Computed values

- bare Cu(111), inhibitor layer of acetic acid (bound by AcOH → C2H3O2* + ½ H2), 1.48 nm² cell, 0.7 molecules per nm²: r2SCAN+rVV10 mean O–Cu bond distance between adsorbate and surface 1.96 Å, average total Bader charge of the largest chemisorbed fragment of a molecule -0.65 e, change in the cell's dipole moment from the uninhibited surface (positive if its positive end points outward) 0.26 e Å